With transition-state theory on HSE06-D3(BJ)//r²SCAN+rVV10, we obtain for the reaction H* + H* → H2(g) (recombinative desorption) with one atom from each of two neighbouring top atoms that aren't dimerised (SiH-H and SiH-H) on biaxially strained H-covered Si(001)-(2×1), ε = +1.5% (2.44 nm² supercell) (remark: r2SCAN+rVV10 missed its lab check on barriers; a lower path may exist) a log10 of the rate constant of crossing the barrier in s⁻¹ (400 °C) of -4.4, a log10 of the rate constant of crossing the barrier in s⁻¹ (600 °C) of 0.2, a log10 of the rate constant of crossing the barrier in s⁻¹ (800 °C) of 3.1 and a log10 of the rate constant of crossing the barrier in s⁻¹ (1000 °C) of 5.1.

Calculations on the etch step (*O)4Si + HF(g) + HF(g) → (*O)3SiF + *OH + HF(g) (HF breaking the Si-O back bond, with a second HF as the proton's relay) on bare α-quartz SiO2(0001), closed by siloxane bridges (cell area 1.44 nm²) with transition-state theory on r²SCAN+rVV10 (remark: this method missed its lab check on barriers; a higher saddle may lie on the way; a lower path may exist) yield a log10 of the rate constant of crossing the barrier in s⁻¹ (from the adsorbed state, 25 °C) of -38.0, a log10 of the rate constant of crossing the barrier in s⁻¹ (from the adsorbed state, 250 °C) of -17.3 and a log10 of the rate constant of crossing the barrier in s⁻¹ (from the adsorbed state, 600 °C) of -6.3.

With transition-state theory on HSE06-D3(BJ)//r²SCAN+rVV10, we obtain for the reaction SiH2CH3* + H* → SiH2* + CH4(g) (elimination from an adsorbed fragment; the group's CH3 leaves with the other site's H) at the two atoms of one dimer (Ge-SiH2CH3 and Ge-H) on otherwise hydrogen-terminated Si(001) 2x1 surface (2.36 nm² supercell) (remark: not checked against measurements) a log10 of the rate constant of crossing the barrier in s⁻¹ (400 °C) of -5.8, a log10 of the rate constant of crossing the barrier in s⁻¹ (600 °C) of -1.6, a log10 of the rate constant of crossing the barrier in s⁻¹ (800 °C) of 1.1 and a log10 of the rate constant of crossing the barrier in s⁻¹ (1000 °C) of 3.0.